DFT results

gas-phase reaction SeH(NiPr2) → SeH + NiPr2 / r2SCAN-D4//PBE0-D3(BJ) (remark: not checked against measurements) / bond dissociation enthalpy (BDE) at 298 K 169.9 kJ mol⁻¹
gas-phase reaction BiBr3 → BiBr2 + Br / ωB97M(2)//PBE0-D3(BJ) (remark: not checked against measurements) / bond dissociation enthalpy (BDE) at 298 K 244.1 kJ mol⁻¹
the gas-phase reaction MoCpEt(CO)3 → MoEt(CO)3 + Cp / PBE0-D3(BJ) (remark: not checked against measurements) / bond dissociation enthalpy (BDE) at 298 K 366.9 kJ mol⁻¹ / ΔS of reaction at T = 298 K and p = 1 bar 220 J/(mol K)
gas-phase reaction TiBr3 → TiBr2 + Br / CCSD(T)//PBE0-D3(BJ) / bond dissociation enthalpy (BDE) at 298 K 370.9 kJ mol⁻¹